DFT results

According to r2SCAN, Sc5N4 in R-3m has a real dielectric function ε_1(633 nm) of -0.72 and an imaginary part of the dielectric constant at a wavelength of 633 nm of 3.5.
At the HSE06 level, Ba4AsPBr2 in No. 10 shows a computed lowest direct bandgap of 1.76 eV and a computed band gap in the presence of spin-orbit coupling of 1.74 eV.
According to r2SCAN, Ag3PdF7 in No. 8 has a hole mass 19° off the ab-plane normal of 2.8 m0 and an effective mass of holes at 19° to the a-axis of 5.2 m0.
According to r2SCAN, NdPt3 in Pm-3m has a shear modulus of 63.2 GPa, a Young modulus of 169 GPa, a Poisson's ratio ν of 0.33, a ρ_calc of 16.6 g/cm^3, a bulk modulus of 170 GPa and an elastic anisotropy index Aᵁ of 0.29.
According to r2SCAN, InPO4 (indium phosphate) in No. 20 has a nearest-neighbour P–O distance of 1.54 angstrom and a nearest-neighbour In–O distance of 2.07 angstrom.
At the r2SCAN+rVV10 level, RbK4Br5 in No. 71 shows an E above hull of 4 meV/atom, an E_coh of 3.17 eV per atom and a ρ_calc of 2.96 g/cm^3.
At the r2SCAN level, SrGa2TiO6 in No. 15 shows a formation energy per atom of -2.67 eV per atom.
According to r2SCAN shifted to the HSE06 gap, K2LiAlCl6 in No. 225 has a long-wavelength index of refraction of 1.69, an optical dielectric constant of 2.84, a n(589 nm) of 1.71, an Abbe number of 51, an E_onset (direct absorption, α = 1/μm) of 6.11 eV and a computed absorption onset relative to the band gap of 0.58 eV.